Computed values

We ran DFT-PBEsol on the point defect Sb(Ge) (site 1 of 3) in ordered Ge1.5Si1.5N4 [No. 9] (sublattice concentration 1/6) (remark: doubtful: it includes the strain energy of another functional's geometry) and found that its energy of substitution is 3.3 eV.

We ran PET-OMat-S (machine-learned potential) on the point defect Sc(Ta) in CaTaFe4 [No. 216] (sublattice concentration 1/4) and found that its energy of substitution is -0.5 eV.

We ran DFT-PBEsol on the point defect Au(Pt) (site 2 of 4) in TiPtSi2 [No. 6] (sublattice concentration 1/8) and found that its energy of substitution is 1.3 eV.

When the point defect As(Si) in A15 Mo3Si [No. 223] (sublattice concentration 1/8) is calculated with DFT-PBE (remark: doubtful: it includes the strain energy of another functional's geometry), the energy of substitution is 1.2 eV.

We ran DFT-PBE on the point defect B(C) (site 1 of 5) in Ti2Si3C5 [No. 8] (sublattice concentration 1/15) (remark: doubtful: it includes the strain energy of another functional's geometry) and found that its energy of substitution is 1.6 eV.

We ran PET-MAD-S 1.6 (machine-learned potential) on Y substituting for Lu in LuH2 [I4/mmm] (under -2% of biaxial strain in the (001) plane, 1 in 8) and found that its energy of substitution is 0.0 eV.

We ran PBE+D3(BJ) on the point defect Al(Nb) in TaNbSe2Te2 [No. 187] (sublattice concentration 1/4) and found that its energy of substitution is 2.1 eV.

When Sc substituting for Zr (8-fold site) in Zr3GeO8 [I-42m] (1 in 6) is calculated with DFT (LDA) (remark: doubtful: it includes the strain energy of another functional's geometry), the energy of substitution is 2.7 eV.

We ran DFT-PBEsol on the point defect In(Al) in TiCo4Al [No. 216] (sublattice concentration 1/4) and found that its energy of substitution is 1.0 eV.

When the point defect Pb(Sn) (site 3 of 4) in Au3Cu5Sn8 [No. 10] (sublattice concentration 1/16) is calculated with MACE-MPA-0 (machine-learned potential), the energy of substitution is 0.3 eV.

When the point defect Ga(Al) (6-fold site) in δ-Pd2Al3 (sublattice concentration 1/18) is calculated with DFT-r2SCAN, the energy of substitution is 0.5 eV.

We ran PET-OMat-S (machine-learned potential) on Hf substituting for Zr in NiAs-type ZrTe [P63/mmc] (1 in 18) and found that its energy of substitution is 0.5 eV.

We ran DFT-PBEsol on the point defect B(Si) (next to 4 Ge) in ordered Ge0.4Si0.6 [No. 12] (sublattice concentration 1/18) (remark: doubtful) and found that its energy of substitution is 0.8 eV.

When the point defect Al(Si) (3-fold site) in Si2CGe [No. 160] (sublattice concentration 1/14) is calculated with DFT (LDA) (remark: doubtful: it includes the strain energy of another functional's geometry), the energy of substitution is -1.6 eV.

We ran PET-OMat-S+D3(BJ) (machine-learned potential) on Y substituting for Hf (site 2 of 2) in Hf3ZrO8 [I-42m] (1 in 12) and found that its energy of substitution is 1.3 eV.

We ran DFT-PBEsol on Ga substituting for Zn in Cu2ZnSnS4 [I-4] (1 in 4) and found that its energy of substitution is 0.7 eV.

When the point defect Si(C) in Hf2TiCN2 [No. 156] (sublattice concentration 1/4) is calculated with PET-OMat-S (machine-learned potential), the energy of substitution is 3.4 eV.

We ran DFT-r2SCAN on Zn substituting for Hg in LaHg [P4/mmm] (under +3% of biaxial strain in the (001) plane, 1 in 16) and found that its energy of substitution is 0.5 eV.

We ran MACE-MPA-0 (machine-learned potential) on the point defect Ge(C) (site 2 of 2) in SnC3O8 [No. 5] (sublattice concentration 1/6) and found that its energy of substitution is -2.6 eV.

When the point defect Ca(K) in rhombohedral KNbO3 [No. 160] (sublattice concentration 1/7) is calculated with PET-OMat-S (machine-learned potential), the energy of substitution is -1.9 eV.

We ran PET-MAD-S 1.6 (machine-learned potential) on I substituting for Te (site 1 of 2) in Zn2SeTe [P2] (1 in 6) and found that its energy of substitution is 0.2 eV.

We ran DFT-r2SCAN on the point defect Ta(Mo) in double perovskite Sr2ZnMoO6 [No. 87] (sublattice concentration 1/4) and found that its energy of substitution is -1.4 eV.

We ran DFT (LDA) on the point defect Pb(Ga) in Sc2InGaO6 [No. 146] (sublattice concentration 1/4) (remark: doubtful: it includes the strain energy of another functional's geometry) and found that its energy of substitution is 3.4 eV.

When the point defect C(B) (site 1 of 2) in YSc3B8 [No. 191] (sublattice concentration 1/16) is calculated with AM05 (remark: doubtful: it includes the strain energy of another functional's geometry), the energy of substitution is 0.4 eV.

We ran DFT-PBE on the point defect Ge(In) (site 1 of 3) in In3Al2As4Sb [No. 1] (sublattice concentration 1/9) (remark: doubtful: it includes the strain energy of another functional's geometry) and found that its energy of substitution is 1.0 eV.

We ran RPBE on the point defect Al(Si) (site 2 of 5) in Ge7Si5 [No. 156] (sublattice concentration 1/15) (remark: doubtful: it includes the strain energy of another functional's geometry) and found that its energy of substitution is 0.2 eV.

When the point defect B(Sn) (next to 1 C) in Sn2CGe [No. 8] (sublattice concentration 1/18) is calculated with DFT-PBE, the energy of substitution is 0.2 eV.

We ran DFT-r2SCAN on W substituting for Nb in Ca2BiNbO6 [Amm2] (1 in 4) (remark: doubtful) and found that its energy of substitution is 3.1 eV.

When a vanadium dopant on a Ti site (site 1 of 2) in Zr4Ti4N5 [No. 115] (sublattice concentration 1/8) is calculated with MACE-MPA-0 (machine-learned potential), the energy of substitution is 1.0 eV.

We ran DFT-PBEsol on the point defect In(Si) (next to 1 Si and 3 Sn) in Si3CSn2 [No. 156] (sublattice concentration 1/12) and found that its energy of substitution is 0.6 eV.

When the point defect Sn(Sc) in ScSbO4 [No. 65] (sublattice concentration 1/4) is calculated with DFT (LDA) (remark: doubtful: it includes the strain energy of another functional's geometry), the energy of substitution is 5.7 eV.

When the point defect In(Ti) in ordered Zr0.5Ti0.5O2 [No. 119] (sublattice concentration 1/5) is calculated with PET-OMat-S+D3(BJ) (machine-learned potential), the energy of substitution is 5.8 eV.